DFT results

Task: estimate the PBEsol result for Y6C3Se2S in C2/m (at 1.5 GPa).
Answer: volume 18.9 Å³ per atom

Q: What does r2SCAN give for Ba2Zn3 in P-3m1?
A: The density of states within about 0.2 eV of the Fermi level is 0.761 states/eV per atom, the Drude plasma energy (mean over directions) is 3.549 eV, the Drude plasma energy (in the basal plane) is 3.967 eV, the resistivity times mean free path, ρλ (mean over directions) is 20.56 10⁻¹⁶ Ω m² and the resistivity times mean free path, ρλ (in the basal plane) is 18.14 10⁻¹⁶ Ω m².

Task: estimate the HSE06 result for ordered In<sub>0.6</sub>Ga<sub>0.2</sub>Al<sub>0.2</sub>As in Cm, #8 (keeping the In<sub>3</sub>GaAlP<sub>5</sub> lattice).
Answer: theoretical smallest direct gap 1.582 eV

Task: estimate the PBEsol+U result for LaIrBiO6 in P312.
Answer: net magnetic moment 0.11 μB per atom

Task: estimate the r2SCAN result for CaAg2Sn in Fm-3m (remark: doubtful).
Answer: mean Fermi velocity 9.723 10⁵ m/s

Q: What does HSE06 give for Zr<sub>6</sub>PtBi<sub>2</sub> in P-62m, #189?
A: The volume is 22.5 Å³ per atom.

Task: estimate the HSE06 result for Zr5In in P-62m.
Answer: density of states within about 0.2 eV of the Fermi level 0.579 states/eV per atom

Task: estimate the LDA result for MnFe2ZnN in P4/mmm (+2% biaxial strain in the (110) plane, other dimensions held).
Answer: density of states within about 0.2 eV of the Fermi level 1.142 states/eV per atom, spin polarisation near the Fermi level -20.84 % and largest spin moment on one atom 2.541 μB

Q: What does PET-OMAD-S+D3(BJ) (machine-learned potential) give for K4ZnSb2 in R-3m (-1% biaxial strain in the (10-10) plane)?
A: The volume is 38.0 Å³ per atom.

Task: estimate the HSE06 result for CsScSe<sub>2</sub> in R-3m, #166 (keeping the CsScS<sub>2</sub> lattice).
Answer: theoretical smallest direct gap 2.934 eV

Q: What does HSE06 give for GaGeP in P3m1, #156 (sheared by +4.5% between the [0001] and [11-20] axes)?
A: The theoretical band gap is 1.23 eV.

Task: estimate the vdW-DF-cx result for LiVOsPb in F-43m.
Answer: volume 15.6 Å³ per atom